CaLaGaGe (calcium lanthanum gallium germanide) [Amm2]
functional: r²SCAN
electrons per atom (filled shells, La 5d): 2.2
band centre from the Fermi level (filled shells, La 5d): -1.90 eV
electrons per atom (filled shells, La 4f): 0.1
band centre from the Fermi level (filled shells, La 4f): -1.47 eV
electrons per atom (filled shells, Ga 4s): 1.3
band centre from the Fermi level (filled shells, Ga 4s): -5.93 eV

Sc₂MgGaN (scandium magnesium gallium nitride) [P4/mmm]
functional: r²SCAN
electrons per atom (filled shells, N 2p): 4.5
band centre from the Fermi level (filled shells, N 2p): -4.34 eV

RbBa(NH₂)₃ [C2/c]
functional: r²SCAN
electrons per atom (filled shells, Rb 4p): 6.0
band centre from the valence band top (filled shells, Rb 4p): -10.53 eV
electrons per atom (filled shells, Ba 5p): 6.0
band centre from the valence band top (filled shells, Ba 5p): -11.42 eV
electrons per atom (filled shells, N 2p): 4.6
band centre from the valence band top (filled shells, N 2p): -2.53 eV

CuZnI₃ (copper zinc iodide) [P1̄]
functional: r²SCAN+rVV10
electrons per atom (filled shells, Cu 3d): 9.9
band centre from the valence band top (filled shells, Cu 3d): -1.36 eV
electrons per atom (filled shells, Zn 3d): 10
band centre from the valence band top (filled shells, Zn 3d): -7.25 eV
electrons per atom (filled shells, I 5p): 5.5
band centre from the valence band top (filled shells, I 5p): -2.82 eV